Simulation summary

Q: What does r²SCAN+D3(BJ) give for cubic Au (Fm-3m, no. 225) (uniaxially strained by -1.6% along [001])?
A: The density of states within about 0.2 eV of the Fermi level is 0.267 states/eV per atom, the mean Fermi velocity is 14.35 10⁵ m/s, the energy relative to the unstrained cell is 0.654 meV/atom and the uniaxial stress, positive in tension is -0.670 GPa.